{"compound": "tetragonal Ag2AuTlTiS4", "space_group": "P-42m", "method": "HSE12", "calculated band gap [eV]": 2.4}
{"compound": "GeC", "space_group": "R-3m", "system": "-1.5% biaxial strain in the (10-10) plane", "method": "HSE06", "calculated band gap [eV]": 1.2}
{"compound": "orthorhombic ordered Hg0.25Mg0.75Te", "space_group": "Amm2", "system": "-2% uniaxial strain along [001]", "method": "LDA", "calculated band gap [eV]": 1.1}
{"compound": "trigonal caesium hexafluorohafnate", "space_group": "P-3m1", "method": "r2SCAN+SOC", "calculated band gap [eV]": 8.2}
{"compound": "rhombohedral ordered Sc0.5In0.5N", "space_group": "R-3m", "method": "HSE06", "calculated band gap [eV]": 3.1}
{"compound": "tetragonal Cd3Mg2SeTe4", "space_group": "I-4m2", "system": "at 4 GPa", "method": "HSE06", "calculated band gap [eV]": 2.2}
{"compound": "akimotoite (magnesium metasilicate)", "space_group": "R-3", "system": "+3% uniaxial strain along [0001]", "observed": "unstrained MgSiO3 (enstatite, Pbca): band gap = 8.8 eV (300 K, normal-incidence specular reflectance)", "method": "r2SCAN", "calculated band gap [eV]": 6.8}
{"compound": "rhombohedral In2Al5As4P3", "space_group": "R3m", "system": "-0.5% biaxial strain in the (0001) plane", "method": "PBEsol", "calculated band gap [eV]": 0.8}